Computed values

Formula  Space group  System  Theory  Result
cubic W  Im-3m, no. 229  random distribution of Ge on the W sublattice, 6.0 per 100 lattice sites  r2SCAN on PBEsol geometries  estimated relative weight of W states in the Fermi-level PDOS 98 %; estimated relative weight of Ge states in the Fermi-level PDOS 2 %
cubic Al3Sc  Pm-3m, no. 221  random distribution of Re on the Al sublattice, 2.9 per 100 lattice sites, or 4% of the Al sites  r2SCAN on PBEsol geometries  estimated relative weight of Sc states in the Fermi-level PDOS 58 %; estimated relative weight of Al states in the Fermi-level PDOS 25 %; estimated relative weight of Re states in the Fermi-level PDOS 17 %